Computed values

With DFT (r2SCAN), we obtain for La3Co3Ag (P63/m) a largest spin magnetic moment in an atom-centered sphere of 1.38 μ_B.

With r2SCAN+rVV10 shifted to the HSE06 gap, we obtain for monoclinic C14H12S6 (C2/c) a n_b(589 nm) of 1.67, a refractive index n for 589 nm light polarised at 49° to the c axis of 2.03 and a refractive index n at 19° from [100] (λ = 589 nm) of 2.45.